Simulation summary

1. Os3GaSiP (P212121): HSE06 with spin-orbit coupling energy gap Eg from the HSE06 hybrid functional with spin–orbit interaction 0.57 eV, VB-edge spin splitting Δv from HSE06 360 meV, conduction-band-edge spin splitting calculated with HSE06 125 meV, αR (CBM, HSE06) 0.94 eV Å, proportion of conduction band edge spin polarization along one axis, HSE06 hybrid functional 100 %, overall single-axis fraction of the CBM spin texture (HSE06) 100 %